[DFT-HSE06] Sm4Fe3TiO12 in P-1 (remark: 4f moments left out): total magnetic moment per atom = 0.2 μ_B/atom
[DFT-PBE] GaAlO3 in R-3: total magnetic moment per atom = 0.0 μ_B/atom
[DFT-PBE] Mn2ReN3 in P63/mmc: total magnetic moment per atom = 0.0 μ_B/atom
[r2SCAN+rVV10] Cs4Zr3Br12 in R-3m: total magnetic moment per atom = 0.0 μ_B/atom
[DFT-PBE] NaCd4Bi3 in R-3m: total magnetic moment per atom = 0.0 μ_B/atom
[r2SCAN+rVV10] SbBO3 in R3m: total magnetic moment per atom = 0.0 μ_B/atom
[r2SCANh] Li5AuO4 in I-4: total magnetic moment per atom = 0.0 μ_B/atom
[DFT-PBE] V2MoB6 in C2/m: total magnetic moment per atom = 0.0 μ_B/atom